[HSE06] ferroelectric orthorhombic HfO2, aluminum-vacancy pair (Al_Hf–V_O), ground-state configuration in each charge state (remark: not checked against measurements): defect relaxation volume in charge state +1 at EF = E_VBM = -0.3 Å3, relaxation volume for q = +1, EF at the CBM = 1.2 Å3, strain derivative of the defect formation energy, dE_f/dε, for biaxial tension in the (001) plane, q = +1, EF at the VBM = 31 meV/%, dE_f/dε (uniaxial stress ∥ [100], tensile ε > 0, q = +1, EF = E_VBM) = -19 meV/%
[HSE06] a stack of monoclinic HfO2(010) between TiN(001) electrodes with 3.7 more O per nm², interface 2 (remark: one small model of the interface; this method failed its lab check): n-type Schottky barrier height (metal Fermi level to oxide CBM) = 1.96 eV